Calculated properties

Within r2SCAN+rVV10, an O dopant on a N site (site 1 of 2) in β-Si3N4 (1 in 24) (remark: doubtful) is found to have a ΔE_sub of 1.55 eV.